DFT results

[LDA] BaSrHf₂O₆ (Imm2, #44) (remark: doubtful: it includes the strain energy of another functional's geometry): ΔEf = -3.71 eV/atom
[AM05] FeCoNi₂ (I4̄m2, #119) (remark: doubtful: it includes the strain energy of another functional's geometry): ΔEf = 0.00 eV/atom
[PBE+D3(BJ)] InGaO₃ (R32, #155), biaxially strained by -2.25% in the (0001) plane: calculated bandgap energy = 1.52 eV; vs experiment: unstrained InGaO3 (β-Ga2O3 type, C2/m): band gap 3.3 eV (approximate)
[PBE] CaMgPI (R3m, #160): lattice parameter a = 4.170 angstrom, cell length c = 21.77 angstrom, mass per unit volume = 3.378 g/cm3, average distance from each atom to its closest neighbor = 2.826 angstrom